- monoclinic YPO$_{4}$ (001) (space group P2$_{1}$/c, #14): r2SCAN meta-GGA γ$_{surf}$ 0.75 J m⁻²
- Sr3Ir2O8 (space group P21/m), (10-1) surface: r2SCAN meta-GGA γ$_{surf}$ 0.68 J m⁻²
- hexagonal TaCuSi (20$\bar{2}$1) (space group P$\bar{6}$2m, #189): r2SCAN meta-GGA γ$_{surf}$ 1.99 J m⁻²
- rhombohedral K$_{2}$Na$_{2}$Sn$_{2}$Sb$_{2}$IBr (11$\bar{2}$3) (space group R3m, #160): r2SCAN+rVV10 (remark: may be polar) γ$_{surf}$ 0.48 J m⁻²